Simulation summary

| compound | space group | theory | shortest distance from B to its first shell of neighbours [Å] | longest distance from B to its first shell of neighbours [Å] |
|---|---|---|---|---|
| monoclinic B6P5As | Cm | r²SCAN | 1.936 | 2.055 |